HSE06 run on CrPS3Te, Zn_Cr in a sheet, 1 of 6 replaced finished: VBM depth below vacuum = 6.51 eV
PBEsol+DMFT run on rhombohedral Hf3VN4 (R-3m, no. 166), Nb_Hf (site 1 of 3), 5.56% Nb-doped finished: largest local d moment surviving at long times in the paramagnet = 0.710 μ_B, largest unscreened (instantaneous) d-shell local moment = 1.868 μ_B
HSE12s run on cubic CaTl3 (Pm-3m, no. 221) finished: DOS within ~0.4 eV of EF = 0.458 states/eV per atom
r2SCAN run on trigonal Nb3CrAl2C2(11-20) surface (P3m1, no. 156), 4.6 Å slab finished: DOS within ~0.2 eV of EF = 0.497 states/eV per atom